DFT results

- Si(100) 2×1 with both atoms of every dimer bearing one H, etch step H2O2(g) → H2O (near the surface, with no covalent bond to it) + O (on a further Si and a further Si), with the surface's Si-Si parted (the first reaction of H2O2 near the Si-Ge back bond of (*Ge)2(*SiH)SiH; Ge in place of two of the site's Si neighbours), 1.18 nm² surface cell: rev-vdW-DF2//r2SCAN+rVV10 (remark: r2SCAN+rVV10 missed its lab check on barriers; another bond may react more easily) intrinsic barrier from the adsorbed state 0.58 eV, energy of the TS referenced to the separated reactants 0.31 eV, reverse activation barrier, Ea,rev 4.96 eV, overall barrier (largest rise from any state to a later one) 0.58 eV
- Si(001)-(2×1):H with one Ge atom in the nearest like top-layer position not directly bonded to the reaction site, which is itself not part of the H coverage, reaction Cl* + H* → HCl(g) (recombinative desorption) at the two atoms of one dimer (Si-Cl and Si-H), 2.36 nm² surface cell: HSE06-D3(BJ)//r2SCAN+rVV10 (remark: r2SCAN+rVV10 missed its lab check on barriers; a lower path may exist; no saddle was found) ΔE‡ 3.02 eV
- β-Si3N4(0001) with 6.0 OH and 6.0 NH per nm², reaction O-H* + Ru(tmm)(CO)3 → O-Ru(CO)3(tmm·H)* (Ru(tmm)(CO)3 = tricarbonyl(trimethylenemethane)ruthenium), 1.50 nm² cell: HSE06-D3(BJ)//r2SCAN+rVV10 (remark: r2SCAN+rVV10 missed its lab check on barriers; a lower path may exist; the slab has a lower form) transition-state energy relative to the adsorbed state 1.45 eV, transition-state energy referenced to the reactants at infinite separation 0.82 eV
- bare amorphous Al2O3, reaction SiMe3(NMe2) → SiC4H12N* + CH3* (SiMe3(NMe2) = (dimethylamino)trimethylsilane), 1.11 nm² cell: optB88-vdW//r2SCAN+rVV10 (remark: r2SCAN+rVV10 missed its lab check on barriers; one patch of a glass that a learned potential made) transition-state energy relative to the adsorbed state 1.03 eV, transition-state energy referenced to the reactants at infinite separation -0.94 eV
- Si2N2O (amorphous, surface groups per nm²: 1.7 NH2, 3.4 OH, 3.4 NH), etch step (*NH)(*O)SiF2 + H2O(g) → (*NH)SiF2(OH) + *OH (H2O breaking the Si-O back bond; once the site has reacted with 1 HF), at the Si that starts bonded to F at 1.58, F at 1.60, O at 1.62 and N at 1.68 Å, whose 1.62 Å bond breaks, 1.18 nm² cell: r2SCAN+rVV10 (remark: this method missed its lab check on barriers; a higher saddle may lie on the way; its edge-sharing tetrahedra may be unusually reactive; one patch of a glass that a learned potential made; one site of one small amorphous model; the surface is metastable, as it has a lower form) ΔE‡ relative to the adsorbed reactants 1.60 eV, ΔE‡ measured from the separated reactants 1.08 eV, reverse activation barrier 1.04 eV
- 4H-SiC(000-1) with bilayer-height steps and H termination away from the reaction site, reaction C2H2(g) → C2H2* (addition to dangling bonds; one C atom bonds to each site) at an atom of a step's edge and a top atom bonded to it (bare Si and bare C), 2.62 nm² surface cell: rev-vdW-DF2//r2SCAN+rVV10 (remark: r2SCAN+rVV10 missed its lab check on barriers) forward reaction barrier from the adsorbed state 0.19 eV, apparent barrier referenced to separated reactants -0.16 eV, barrier for the reverse reaction 2.55 eV, overall energy barrier (largest rise from any state to a later one) 0.19 eV
- TiN(100) (clean surface), reaction Ru(EtCp)2 → C14H17Ru* + H* (by C-H scission, on the surface's metal atoms; Ru(EtCp)2 = bis(ethylcyclopentadienyl)ruthenium) at a full inhibitor layer of butylamine (bound by BuNH2 → C4H10N* + ½ H2; 5.6 per nm²), 1.78 nm² supercell: r2SCAN+rVV10 (remark: not checked against measurements; a higher saddle may lie on the way; from a constrained structure, not a true saddle; its electronic state is in doubt; other bonds change too) transition-state energy relative to the adsorbed state 2.81 eV
- α-cristobalite SiO2(101) with 4.9 Q3 silanols per nm², etch step (*CH2)(*O)2SiF + CH3F(g) → (*O)2SiF2 + *CH2(CH3) (CH3F breaking the Si-C back bond; CH2 in place of one of the site's O neighbours), 1.63 nm² surface cell: rev-vdW-DF2//r2SCAN+rVV10 (remark: r2SCAN+rVV10 missed its lab check on barriers) intrinsic barrier from the adsorbed state 3.10 eV, energy of the TS referenced to the separated reactants 2.79 eV
- clean InN(10-10) surface, reaction Sc (adatom) + In (top layer) → Sc (top layer) + In (adatom) (an adatom's exchange into the top layer), 1.61 nm² surface cell: RPBE//r2SCAN+rVV10 (remark: not checked against measurements) ΔE‡ 0.26 eV, barrier for the reverse reaction 1.98 eV
- organosilicate glass (SiCOH) with two methyl groups to three Si (modelled as Si27C18O45H54), reaction Si-O + HF → Si-F + H-O of one molecule with one Si-O bond, at the bond with the lowest transition state found: rev-vdW-DF2 on r2SCAN+rVV10 geometries (remark: barely checked against measurements; the glass is a bond-switching model; probably about 0.2 eV too low, to judge by coupled cluster on molecules) activation energy relative to the molecule's lowest-energy state next to the bond 0.92 eV
- bare Ru(0001) slab, reaction CF3C2H4SH → C3H4F3S* + H* (by C-H scission), 1.01 nm² supercell: rev-vdW-DF2//r2SCAN+rVV10 (remark: r2SCAN+rVV10 missed its lab check on barriers) transition-state energy relative to the adsorbed state 0.59 eV, transition-state energy referenced to the reactants at infinite separation -1.07 eV
- hydrogen-covered germanium (001) 2×1 surface, reaction SiCl2(g) + H* → SiHCl2* (insertion in a surface bond) at a surface Ge atom, 2.56 nm² surface cell: HSE06-D3(BJ)//r2SCAN+rVV10 (remark: not checked against measurements) forward reaction barrier from the adsorbed state 0.64 eV, apparent barrier referenced to separated reactants -0.22 eV, barrier for the reverse reaction 2.11 eV, overall energy barrier (largest rise from any state to a later one) 0.64 eV